DFT results

## Al5As3Bi2 (space group R3m)
DFT (r2SCAN) results
remark: doubtful: the gap is so narrow that the bands may be inverted
me*: 0.07 m₀

## NbTaO2Br4I2 (space group Cm), +1.6% [001] uniaxial strain, lateral dimensions fixed
r2SCAN+D3(BJ) results
lowest zone-center optical phonon frequency (negative if imaginary): -122.8 cm^-1

## Sc3N2 (space group C2/m)
r2SCAN+rVV10 results
cell volume per atom: 14.0 Å^3/atom

## GaRhBa (space group P4/nmm)
hybrid DFT (HSE06) results
remark: without LO-TO splitting
highest-frequency Γ mode without LO–TO splitting: 228 cm^-1

## V4W (space group R-3m), at 12 GPa
BEEF-vdW results
D(E) averaged from about 0.2 eV below to about 0.2 eV above EF: 1.421 states/eV per atom

## A15 PtNb3 (space group Pm-3n)
hybrid DFT (HSE06) results
remark: doubtful: it includes the strain energy of another functional's geometry
E_form: -0.51 eV/atom

## GaCuNiRu (space group F-43m)
optB88-vdW results
calculated energy band gap: 0.00 eV

## Hf5ZrRh4Cu2 (space group I4/mmm)
DFT (r2SCAN) results
D(E) averaged from about 0.4 eV below to about 0.4 eV above EF: 0.729 states/eV per atom
highest Gamma-point phonon wavenumber of the calculated cell: 186.4 cm^-1
mixing energy relative to Hf3Rh2Cu and Zr3Rh2Cu in the P4/mmm structure: 6.818 meV per atom

## NiC2N2SeS (space group Cm)
r2SCANh results
remark: doubtful: it includes the strain energy of another functional's geometry
mixing energy relative to NiC2N2S2 and NiC2N2Se2 in the C2/m structure: 2.802 meV per atom

## Cd5HgSe4Te2 (space group P3m1)
SevenNet-0 (machine-learned potential) results
lowest zone-center optical phonon frequency (negative if imaginary): 16.14 cm^-1

## molybdenum phosphide (space group P-6m2)
DFT (PBEsol) results
D(E) averaged from about 0.4 eV below to about 0.4 eV above EF: 0.402 states/eV per atom
G_Hill: 145.0 GPa
E_VRH: 361.6 GPa
stiffness matrix element C11: 365.1 GPa
stiffness matrix element C12: 133.6 GPa
stiffness matrix element C13: 167.0 GPa

## Cd4HgS5 (space group R3m)
WC results
direction-averaged hole mass mh (harmonic mean): 0.246 m₀

## MoReS3Te (space group P3m1), external pressure of 1.5 GPa
r2SCAN+D3(BJ) results
lattice parameter a: 3.184 Å
lattice parameter c: 12.71 Å
density ρ: 7.526 g/cm3
mean distance to the closest neighbouring atom: 2.445 Å
shortest Re–X distance (X in the first shell): 2.343 Å
distance from Re to its farthest first-shell neighbor: 2.343 Å

## BaAuGe (space group P63/mmc)
DFT (PBEsol) results
ρ0λ along c: 51.63 10⁻¹⁶ Ω m²

## zinc-blende calcium telluride
DFT (PBEsol) results
average lattice thermal conductivity at 300 K: 1.861 W/m·K
directionally averaged lattice thermal conductivity at 300 K without isotope scattering: 1.877 W/m·K

## Cu4CdCaO6 (space group Pmm2)
hybrid DFT (HSE06) results
E_form: -0.94 eV/atom